First-principles data

With r²SCAN, we obtain for the 13 O atoms (those within 4 Å of the defect) at an O vacancy (charge +2; the missing O was bonded to 1 In and 2 Ga; nearest metals Ga at 2.1 Å, Ga at 2.2 Å, In at 2.8 Å, In at 3.4 Å and In at 3.5 Å) in amorphous In-Ga-Zn oxide (In:Ga:Zn = 3:1:1) (remark: not checked against measurements; a learned potential made the glass; without the cell's charged background, about 0.2 eV higher per unit of positive charge) a mean initial-state O 1s core-level shift (CLS) in binding energy vs. the same atoms without the defect of 0.27 eV.
Calculations on SiHCl3/Si-terminated NbSi2(10-12) with an F precoverage of 16.3 nm⁻² (simulation cell of 1.53 nm² in the surface plane) with rev-vdW-DF2 (remark: this method missed its lab check on clean surfaces; the surface itself rearranges; the layer has a lower arrangement that the search missed; may include a further rebuilding of the surface) yield an adsorption energy (negative values indicate binding) of -0.29 eV.
With HSE06 ΔSCF, we obtain for an O atom (bonded to 1 Si at 1.69 Å and 2 Hf at 2.14 to 2.19 Å; 2.7 Å from the defect's centre; 0.1 Å into the monoclinic HfO2 from the interface) at an O vacancy with added N (charge -1; 0.3 Å into the monoclinic HfO2 from the interface) in a stack of m-phase HfO2(001) on an amorphous SiO2 layer (remark: atoms' shifts narrowly missed their lab check; one small model of the interface) an O 1s core-level shift (CLS) referenced to the same atom in the defect-free cell of -0.67 eV.
Calculations on the reaction NH3* + Cl* → NH2* + HCl* on Al/Ru-terminated RuAl(110) with RPBE//rev-vdW-DF2 yield a barrier height from the separately adsorbed reactants of 1.64 eV.
With G0W0@ωB97X-D3(BJ)//ωB97X-D3(BJ), we obtain for gaseous VO(OiPr) (name: isopropoxooxovanadium) (remark: not checked against measurements) a BE of occupied level 7 (levels counted from the highest, degeneracies grouped) of 13.0 eV, a BE of occupied level 8 (levels counted from the highest, degeneracies grouped) of 13.7 eV, a BE of occupied level 9 (levels counted from the highest, degeneracies grouped) of 13.9 eV, a BE of occupied level 10 (levels counted from the highest, degeneracies grouped) of 14.8 eV, a BE of occupied level 11 (levels counted from the highest, degeneracies grouped) of 15.5 eV and a BE of occupied level 12 (levels counted from the highest, degeneracies grouped) of 16.2 eV.
With r2SCAN+rVV10//rev-vdW-DF2, we obtain for the reaction SiH2I2* → SiH2I* + I* on Co/Si-terminated CoSi(100) precovered with 3.4 CH2CHCH2 per nm² (1.17 nm² cell) (remark: the same calculation in rev-vdW-DF2 missed its lab check on clean surfaces' barriers; the layer rearranges into a higher form than its reference, and a lower one may exist; the barrier may be too high, as the path starts above the reactants' lowest state; the slab's lower magnetic state isn't used) a reverse reaction barrier with respect to separately adsorbed products of 1.74 eV.
Calculations on the (La_Hf + N_O) complex in monoclinic hafnia (charge -1, spin 1/2, on the O site with 4 Hf at a mean 2.20 Å, about C1 symmetry, nucleus: N with 3 Hf at 2.17 to 2.24 Å and 1 La at 2.42 Å, part of the defect and with the most spin) with DD-PBE0 on HSE06 geometries (remark: this charge is never the stable one) yield a ¹⁴N isotropic hyperfine coupling constant of 18.7 MHz, a dipolar hyperfine coupling T of ¹⁴N (A∥ = A_iso + 2T) of 36.6 MHz, a ¹⁴N NQCC of 5.72 MHz and a ∫(ρ↑ − ρ↓) dV over the atom's Voronoi cell of 0.804 electrons.
With r2SCAN+rVV10, we obtain for perovskite BaZrO3 with 1 Zr replaced by Ce in a supercell of 8 formula units (sp. gr. R-3, zero applied stress, pseudo-cubic basis with c ≥ b ≥ a) (remark: this method missed its lab check) a soft phonon frequency for polarization along a of 102 1/cm, a soft phonon frequency for polarization along b of 102 1/cm, a wavenumber of the soft transverse optical phonon polarised along c of 102 1/cm, a fractional soft-mode contribution to ε_ion along a of 0.14, a fractional soft-mode contribution to ε_ion along b of 0.14 and a soft-mode fraction of the ionic dielectric constant along c of 0.14.
Calculations on the (La_Al + Si_Al) complex in alpha-aluminum oxide (charge 0, spin 1/2, about C1 symmetry, nucleus: O with 2 Al at 1.71 to 1.80 Å and 1 La at 2.09 Å, 2.35 Å from the atom with the most spin) with DD-PBE0 on HSE06 geometries (remark: this charge is never the stable one) yield a ¹⁷O isotropic hyperfine coupling constant of -105 MHz, a uniaxial hyperfine constant b of the oxygen-17 nucleus (A∥ = a + 2b) of -14.4 MHz, a ¹⁷O NQCC of 3.00 MHz and a ∫(ρ↑ − ρ↓) dV over the atom's Voronoi cell of 0.109 electrons.
Calculations on P_O in monoclinic gallium(III) oxide (on the O site with 4 Ga neighbours at a mean 2.01 Å, and after taking an electron on the O site with 3 Ga neighbours at a mean 1.87 Å, net spin 0 μB at charge +7 and 1 μB at charge +6) with HSE06 (remark: it has rearranged away from the named sites; the same atoms are lower as another defect; one charge is never the lowest (negative U); an unsure charge correction) yield a total mass-weighted distortion ΔQ (+7/+6) of 13.48 amu^½ Å and a largest atom displacement on changing charge state, +7/+6 of 1.77 angstrom.
With r2SCAN+rVV10 + harmonic transition-state theory on rescaled r2SCAN geometries and vibrations, we obtain for diffusion of interstitial sulfur in Ta (tantalum metal) (Im-3m, No. 229) (remark: not checked against measurements) a common logarithm of the diffusion constant in m² s⁻¹ at 100 °C of -23.0, a common logarithm of the diffusion constant in m² s⁻¹ at 400 °C of -15.8, a common logarithm of the diffusion constant in m² s⁻¹ at 800 °C of -12.4, an activation energy for diffusion from the Arrhenius slope at 400 °C of 1.21 eV and a log₁₀[D₀/(m² s⁻¹)] at 400 °C of -6.7.
Calculations on one C atom on free-standing monolayer h-BN with a divacancy with HSE06-D3(BJ) on r2SCAN+rVV10 geometries (remark: barely checked against measurements) yield a change in adsorption energy from the pristine sheet to the deepest site, negative if more strongly bound of -8.58 eV.
With RPBE//rev-vdW-DF2, we obtain for the reaction MoO2Cl2(g) + 3/2 H2(g) + NH3(g) → MoN(s) + 2 HCl(g) + 2 H2O(g) (remark: this method missed its lab check, putting depositions too far uphill) an electronic contribution to the reaction energy of 1.11 eV, a ΔG at 200 °C with each gas at 1 bar of 0.90 eV, a ΔG at 300 °C with each gas at 1 bar of 0.84 eV and a ΔG at 400 °C with each gas at 1 bar of 0.79 eV.
With harmonic transition-state theory on optB88-vdW//rev-vdW-DF2, we obtain for the reaction HCHO* → HCO* + H* on Mo(110) precovered with 4.5 N(CH3)2 per nm² (1.12 nm² cell) (remark: the same calculation in rev-vdW-DF2 missed its lab check on clean surfaces' barriers; the layer rearranges into a higher form than its reference, and a lower one may exist; any barrier to entering the layer is left out) a log10 γ (reaction probability per gas-phase collision with the surface, no blocking by the layer, 300 °C) of 0.0.
Calculations on the (Hf_La + O_i) complex in hexagonal lanthana (P-3m1, No. 164) (lowest-energy structure taken separately for each charge) with HSE06 (remark: not checked against measurements) yield a relaxation volume ΔV_rel of the +2 charge state, Fermi energy at the valence band edge of 7.2 Å3 and a relaxation volume (charge state +2, electron reservoir at the CBM) of 8.9 Å3.
Calculations on Cl_i in NbB2 (niobium diboride) (P6/mmm, No. 191) (ground-state site, Cl source: HCl, by-product: H2) with PBEsol on rescaled r2SCAN geometries (remark: not checked against measurements; the real crystal is probably full of vacancies, unlike this ideal one; the small cell strains the interstitial, raising its energy) yield a solution energy without ZPE correction of 11.98 eV and a dissolution energy with r2SCAN zero-point correction of 12.02 eV.